HSE06 on r2SCAN+rVV10 geometries gives a vacuum-separated HfO2 (110) slab containing 8 cation layers and constructed from the monoclinic structure (space group P21/c) (with 3 × (O replaced by NH) on each face per 38 Å² cell) (remark: not checked against measurements) an E_surf (mean of both faces, relative to the crystal and free NH3 and H2O at 0 K) of 2.92 J/m2, an E_rel w.r.t. bulk monoclinic P21/c, NH3(g) and H2O(g) at 0 K of 862.3 meV per cation and a reaction energy ΔE per replacement of O with NH on the pristine film, consuming NH3 and releasing H2O (negative if favourable) of 1.110 eV.